DFT results

## Co3PdNi2 (P-6m2)
EAM (force field) results
bulk modulus: 169 GPa

## Sr2In2Al (C2/m)
MACE-MPA-0 (machine-learned potential) results
bulk modulus: 31 GPa

## RuPb8 (P-62m)
DFT-PBEsol results
bulk modulus: 49 GPa

## Mg2Sc3Ag (P4/mmm)
DFT-PBEsol results
bulk modulus: 60 GPa

## W2Pt3Pd (Pmm2)
DFT-PBEsol results
bulk modulus: 310 GPa

## TiAu8 (I4/mmm)
PET-OMat-S (machine-learned potential) results
bulk modulus: 132 GPa

## Ga2BAs2Sb (Imm2)
DFT-r2SCAN results
bulk modulus: 80 GPa

## LaPd3Ge (Imma)
PET-MAD-S 1.6 (machine-learned potential) results
bulk modulus: 108 GPa

## Ca2V2O7 (calcium pyrovanadate) (C2/m)
DFT-HSE06 results
bulk modulus: 78 GPa

## CaFe2SiP (I4mm)
PET-OMat-S (machine-learned potential) results
bulk modulus: 99 GPa

## TlCrOsO6 (P312)
PET-OMat-S (machine-learned potential) results
bulk modulus: 36 GPa

## W2IrRh (I4/mmm)
PET-OMat-S (machine-learned potential) results
bulk modulus: 309 GPa

## Nb8In (I4/mmm)
DFT-PBEsol results
bulk modulus: 170 GPa

## InB2As3 (Imm2)
DFT-r2SCAN results
bulk modulus: 100 GPa

## La3Ir3Ga2 (Cmcm)
DFT-PBEsol results
bulk modulus: 94 GPa

## InGaAl3Sb5 (R3m)
MACE-MPA-0 (machine-learned potential) results
bulk modulus: 48 GPa

## Ni7PtSi4 (I-42m)
DFT-PBEsol results
bulk modulus: 191 GPa

## Cd3Zn2Se5 (Cm)
PET-MAD-S 1.6 (machine-learned potential) results
bulk modulus: 52 GPa

## ScHf5C6 (C2/m)
PET-OMat-S (machine-learned potential) results
bulk modulus: 222 GPa

## InSnSb (P63mc)
DFT-r2SCAN results
bulk modulus: 34 GPa

## Fe2CoPdNi2 (C2/m)
MACE-MPA-0 (machine-learned potential) results
bulk modulus: 166 GPa

## Hf2Ni2GaSb (I-42d)
SevenNet-l3i5 (machine-learned potential) results
bulk modulus: 137 GPa

## Co2Ni3Cu2 (Cm)
EAM (force field) results
bulk modulus: 162 GPa

## Hf3Zr2C2N3 (R3m)
SevenNet-0 (machine-learned potential) results
bulk modulus: 252 GPa